First-principles data

We ran RPBE//r²SCAN+rVV10 on the removal of one surface atom as TiCl4(g) on originally unterminated anatase TiO2(001) in which 3.1 oxygen atoms per nm² have each been exchanged for 2 chlorine (simulation cell with a 1.28 nm² cross-section parallel to the surface) (remark: not checked against measurements; a rebuilt layer, which a real surface needn't reach; an upper bound; the starting surface has a lower form) and found that its removal energy (at the easiest site found, with any ligands taken from the surface) is 0.57 eV.
When substitutional oxygen on the phosphorus site next to substitutional cadmium on the gallium site in 3C-GaP (charge 0, atom: Cd with 3 P at 2.50 Å and 1 O at 2.59 Å, part of the defect) is calculated with PBEsol ΔSCF on r²SCAN geometries (remark: such values missed their lab check, which had only other elements; one k-point can split like atoms by about 0.3 eV), the core-level Cd 3d binding-energy shift (relative to Cd on Ga's site at charge -1) is 0.72 eV.
We ran rev-vdW-DF2 on the band of the Si-H stretch of SiH bonded to three Si (the lower in wavenumber of 2 such; 3 modes per cell) at the reacting site after the step Si-H* + Hf(MeCp)2Me(OMe) → Si-Hf(MeCp)2(OMe)* + CH4 on H-passivated Si(100)-2×1 surface made up of H–Si–Si–H dimers (cell covering 1.2 square nanometres) (remark: not checked against measurements; the product may have lower forms) and found that its infrared intensity (per cell, field normal to the surface) is 37 km/mol.
When vacancy-assisted antimony migration in TaSi2 (P6222) (Si-site substitutional–vacancy pair, vacancy also on the Si site) is calculated with optB86b-vdW on r²SCAN geometries (remark: not checked against measurements; activation energies built on it missed their lab check), the migration barrier (along [1-10]) is 1.16 eV, the upper bound on the migration barrier (in all three dimensions) is 1.26 eV and the top of the highest hop in which the guest moves (above the lowest guest-vacancy pair) is 0.84 eV.
We ran HSE06 on Mg on Si's site in ZrSiO4 (I41/amd) (remark: this charge state isn't settled) and found that its distance from the Mg atom to its nearest neighbour, O (charge +1) is 1.83 Å, its displacement of the Mg atom from the lattice site (charge +1) is 1.57 Å, its distance from the Mg atom to its nearest neighbour, O (charge -2) is 1.85 Å and its displacement of the Mg atom from the lattice site (charge -2) is 0.00 Å.
We ran HSE06 on r²SCAN geometries on an O atom (bonded to 1 In and 2 Ga; 2.76 Å from the defect) at an O vacancy (charge 0; the missing O was bonded to 1 In and 2 Ga; nearest metals Ga at 1.4 Å, In at 1.7 Å, Ga at 2.6 Å, Ga at 3.5 Å and Ga at 3.5 Å) in amorphous InGaO_x (In/Ga = 1/5) (remark: such values missed their lab check; a learned potential made the glass; includes a lasting rearrangement of the glass) and found that its quadrupole coupling C_Q of ¹⁷O is 4.76 MHz.
When the reaction Co(tmeda)Cl2* → Co(tmeda)Cl* + Cl* on Si-terminated CoSi2(111) precovered with 5.4 CH3 per nm² (1.49 nm² cell, tmeda: tetramethylethylenediamine) is calculated with optB88-vdW//rev-vdW-DF2 (remark: the same calculation in rev-vdW-DF2 missed its lab check on clean surfaces' barriers; the surface itself rearranges; the barrier may be too low, as DFT didn't follow the whole path), the activation barrier from the adsorbed reactant is 0.05 eV.
When N on O's site near the interface of amorphous HfO2 on amorphous InGaZn4O7 (6.7 Å into the amorphous InGaZn4O7 from interface 1) is calculated with r2SCAN (remark: one site in one model; the glass itself may hold the carrier; includes a wider rearrangement of the stack; an unsure charge correction; its depth differs with its charge; the same calculation in HSE06 missed its lab check), the transition level above valence band of amorphous InGaZn4O7 (+5/-1) is 0.92 eV.